Computed values

According to r2SCAN, a Zn atom (bonded to 5 O; 3.78 Å from the defect) at an O vacancy (charge +2; the missing O was bonded to 3 In and 2 Zn; nearest metals Zn at 2.2 Å, In at 2.4 Å, In at 2.4 Å, Zn at 2.4 Å and In at 2.6 Å) in amorphous oxide of In and Zn in the atomic ratio 1:2 (remark: such values missed their lab check; a learned potential made the glass) has a quadrupole coupling C_Q of ⁶⁷Zn of -30.1 MHz and a field-gradient asymmetry η of 0.89.
According to r2SCAN+rVV10, the (10-10) 180° domain wall in wurtzite CdS (zigzag inversion domain wall, IDB* model) (remark: not checked against measurements) has a wall energy of 118.4 mJ/m², a barrier for the whole wall to move one step of 176.4 mJ/m², a field that removes the barrier for the whole wall to move at 0 K of 19 MV/cm and a change in polarization across the wall of 105.7 μC/cm².
At the LC-ωPBE-D3(BJ)/SMD//B3LYP-D4 level, acid hydrolysis of the Si–N bond in the silicon nitride cluster model SiF₃-N(SiH₃)₂ by H₃O⁺ in aqueous solution (with 3 extra explicit water molecules and 1 M etchant, via an associative route) (remark: this method missed its lab check; in ωB97M-V/SMD it lies below a neighboring minimum, so is no barrier from that side) shows a Gibbs energy of the second transition state relative to the separated reactants (2 H transfers, 25 °C) of 57.9 kJ/mol.
According to r2SCAN-D4//ωB97X-D3(BJ), the gas-phase ion-pair formation e⁻ + Si(nPr)(OMe) → Si(nPr)⁺ + OCH3⁻ + e⁻ (remark: not checked against measurements) has a thermochemical threshold energy at 0 K of 9.75 eV.